* ordered Nb₀.₅Ta₀.₅ZrSi₂ (Pmmm, orthorhombic): PET-MAD-S 1.6 (machine-learned potential) volume 17 Å³/atom
* ordered Mg₀.₅Zn₀.₅O (P3m1, trigonal), -1% biaxial strain in the (0001) plane: PBE lowest optical phonon at the zone centre (negative if imaginary) 127.1 cm⁻¹, mean electronic relative permittivity 3.742
* Cl₂Co (P3̄m1, trigonal), on the lattice of CoBr2: rVV10 net moment 1.0 μB/atom
* Se₂W, isolated sheet, on the lattice of WS2: PBE electron affinity 3.5 eV